First-principles data

| formula | space group | theory | remark | net magnetization [μ_B/atom] |
|---|---|---|---|---|
| orthorhombic Re5 Ta6 Ti1 | Cmmm, #65 | r2SCAN+rVV10 | - | 0.00 |
| rhombohedral Nb7 Zn6 | R-3m, #166 | r2SCAN | - | 0.00 |
| CoRu | Pmma | r2SCAN | - | 0.00 |
| 2H-niobium(IV) sulfide | - | rev-vdW-DF2 | - | 0.00 |
| orthorhombic B6 Pd12 Sc1 | Cmc2_1, #36 | r2SCAN | - | 0.00 |
| cubic Ca3 Ga1 O1 | Pm-3m, #221 | r2SCAN+rVV10 | - | 0.00 |
| orthorhombic Ga1 O1 Y3 | Pnma, #62 | r2SCAN+rVV10 | - | 0.25 |
| monoclinic O5 Sc2 Sr2 | C2/m, #12 | r2SCAN | - | 0.00 |
| tetragonal La2 Sb1 Te3 | P4/nmm, #129 | r2SCAN+rVV10 | - | 0.00 |
| tetragonal Mg2 O4 V1 | I4/mmm, #139 | r2SCAN+U | the magnetic order is undecided | 0.00 |
| monoclinic Ge4 O9 Sr1 | C2, #5 | r2SCAN | - | 0.00 |
| trigonal Ga1 N1 O3 Zn3 | P3m1, #156 | r2SCAN | - | 0.00 |
| Hf2Pd | I4/mmm | r2SCAN | - | 0.00 |
| tetragonal Cu1 In2 Li1 Te4 | I-4, #82 | r2SCAN+rVV10 | - | 0.00 |
| monoclinic K2 Mg2 O4 Zn1 | C2/c, #15 | r2SCAN | - | 0.00 |
| orthorhombic perovskite calcium manganese oxide | - | r2SCAN | - | 0.00 |